r2SCAN+SOC predicts that a neutral Vac<sub>Sn</sub> center in Ca<sub>4</sub>SnP (P4/mmm) (24 atoms/cell) has a density of states within about 0.4 eV of the Fermi energy of 0.486 states/eV per atom.
HSE predicts that a (010)-cut slab of Ga (approximately 12 Å thick, with Al on the outermost Ga sites) has a workfunction of 4.38 eV.
PET-OMat-S (machine-learned potential) gives AuCu5AgIn2 (Cm) a bulk modulus of 107 GPa.
HISS predicts that the TiRhCoZn(110) surface (F-43m) (8.3 Å thick) has a theoretical band gap of 0.00 eV.
GGA-PBEsol predicts that a Sn<sub>Ca</sub> center in Ca<sub>2</sub>CuO<sub>3</sub> (Immm) (substitution level 1/10) has a density of states within about 0.4 eV of the Fermi energy of 0.155 states/eV per atom.
vdW-DF gives a neutral C interstitial in RhCo3 (P63/mmc) (24-atom cell) (remark: doubtful) a total spin moment per cell of 32.31 Bohr magnetons.
mBJ predicts that MgVO<sub>3</sub> (Cmcm) has a largest local spin magnetic moment μ<sub>spin</sub> of 0.923 Bohr magnetons.
sX-LDA predicts that the Rb<sub>2</sub>CdF<sub>4</sub>(001) surface (I4/mmm) (6.9 Å thick) has a CBM depth below vacuum of 1.59 eV.
LDA+U gives the MnNiF<sub>6</sub>(11-20) surface (R-3) (7.4 Å thick) a magnetization M of 0.66 μB/atom.
r²SCAN gives Zr<sub>4</sub>CuC<sub>2</sub>N (R-3m) a cell parameter a of 3.318 Å and a c of 35.75 Å.
AM05 predicts that the (100) surface of In2PAs (Pca21) (10.9 Å film) has a theoretical band gap of 0.65 eV.
GGA-PBEsol predicts that Y<sub>2</sub>ScN<sub>3</sub> (Cmc2<sub>1</sub>) has a formation energy of -1.76 eV/atom.